First-principles data

| Compound | Symmetry | Theory | Result |
|---|---|---|---|
| C24H24BN | I-42m | r2SCAN+rVV10 | abs(CQ) for N 0.043 MHz; highest-frequency N NQR line 0.033 MHz |
| C10H12O3N2 | P1 | HSE | computed lowest direct bandgap 6.17 eV; computed band gap including spin-orbit coupling 6.13 eV |
| NaLi2CrCl6 | C2/c | r2SCAN+U shifted to the HSE06 gap | threshold energy for direct absorption of 1 per micrometer 4.08 eV; computed excess of the optical onset over the energy gap 0.29 eV; threshold energy for direct absorption of 10 per micrometer 4.56 eV; absorption coefficient at 589 nm from direct transitions 0.00 per μm; ideal PCE at 0.5 μm absorber thickness (direct transitions only) 0.0 % |
| EuCm(PO4)2 | I-4m2 | r2SCAN shifted to the HSE06 gap | index of refraction at 589 nm for light polarized perpendicular to the c-axis 1.83; refractive index nc at 589 nm 1.92 |
| AmB2O4Cl | P-1 | HSE | computed lowest direct bandgap 3.29 eV |
| Sc3Ag2Zn9 | Immm | r²SCAN | average Sc Bader charge 1.55 e; average Ag Bader charge -0.61 e; average Zn Bader charge -0.38 e |
| AgScTe2 | P-4m2 | r2SCAN+rVV10 shifted to the HSE06 gap | n(0) 2.72; electronic dielectric constant 7.38; index of refraction at 589 nm 3.11; birefringence Δn at long wavelengths 0.176; 589 nm birefringence 0.282; threshold energy for direct absorption of 1 per micrometer 2.56 eV |
| Sr2GaNbO6 | C2/m | r²SCAN | 2p orbital population per O atom (occupied states) 5.0; DOS-weighted average of E − E_VBM over occupied O 2p states -2.01 eV |
| LaPt2AuSi | P4/nmm | r²SCAN | bulk modulus K 139 GPa |
| TiTaAlC | P-3m1 | r²SCAN | volume-normalised absorption cross-section of a small spherical particle in water over 400–700 nm 13 μm²/μm³; volume-normalised absorption cross-section of a small spherical particle in water over 700–1350 nm 5.2 μm²/μm³ |
| Ca3Ni2Pd7 | R-3m | r²SCAN | volume 18 Å^3/atom |
| CsK(BH4)2 | R-3m | r2SCAN shifted to the HSE06 gap | n(0) 1.52; electronic dielectric constant 2.32; index of refraction at 589 nm 1.54; birefringence Δn at long wavelengths 0.000; 589 nm birefringence 0.000; νd 50 |
| Cu2AgAu | P4/mmm | r²SCAN | DOS at EF 0.27 per eV per atom |
| YbCo2Al8 | Pbam | r²SCAN | DOS at EF 0.25 per eV per atom |
| Na3InBr6 | P-31c | r2SCAN+rVV10 | 5s orbital population per In atom (occupied states) 0.9; DOS-weighted average of E − E_VBM over occupied In 5s states -5.08 eV; 5p orbital population per In atom (occupied states) 1.5; 4p orbital population per Br atom (occupied states) 5.5; DOS-weighted average of E − E_VBM over occupied Br 4p states -0.90 eV |
| LiTl2AlCl6 | Fm-3m | r²SCAN | average Li Bader charge 0.92 e; average Tl Bader charge 0.80 e; average Al Bader charge 2.48 e; average Cl Bader charge -0.83 e |
| Ti5C3As2 | R-3m | r²SCAN | bulk modulus K 194 GPa |
| Mo6RuGa | Pm-3 | r²SCAN | enthalpy of formation 0.0 eV/atom |
| CuTi4S8 | R-3m | r²SCAN | ρλ product along the least favorable axis 160 ×10⁻¹⁶ Ω m² |
| RuIr3 | I4/mmm | r²SCAN | average Ru Bader charge 0.35 e; average Ir Bader charge -0.12 e |
| NbMoIr2 | P4/mmm | r²SCAN | imaginary dielectric function ε2 (interband only) at 3 eV 29; imaginary dielectric function ε2 (interband only) at 5 eV 14 |
| Mg15Bi | P-6m2 | r²SCAN | 6s orbital population per Bi atom (occupied states) 2.0; centre of gravity of the occupied Bi 6s states with respect to the Fermi energy -11.49 eV; 6p orbital population per Bi atom (occupied states) 4.6; centre of gravity of the occupied Bi 6p states with respect to the Fermi energy -3.38 eV |
| LiAgTeCl6 | P-31c | HSE | computed lowest direct bandgap 3.28 eV; computed band gap including spin-orbit coupling 2.89 eV; computed smallest direct gap including spin–orbit coupling (SOC) 3.07 eV |
| RbKTlCl3 | P21/m | r2SCAN+rVV10 | abs(CQ) for K 1.81 MHz; highest-frequency K NQR line 0.905 MHz; EFG tensor eigenvalue Vzz for Tl 8.41 ×10²¹ V/m²; quadrupole asymmetry parameter for thallium 0.54 |